CdC7H2O6·3H2O (space group P1, no. 1) by r²SCAN -> electronic permittivity 2.81, ionic permittivity 2.42, refractive index 1.68, birefringence 0.318, reflectance below the gap 0.064, electronic polarisability 21.5 Å³ per formula unit
WScN3 (space group R3c, no. 161) by r²SCAN -> nearest neighbours (W–N) 1.87 Å, nearest neighbours (Sc–N) 2.19 Å